Computed values

| Crystal | Space group | System | Functional | Remark | Calculated bandgap [eV] |
|---|---|---|---|---|---|
| Pt₇MnSi₂ (100) | I4/mmm | 7.9 Å thick layer | r2SCAN+rVV10 | not the ground state | 0.00 |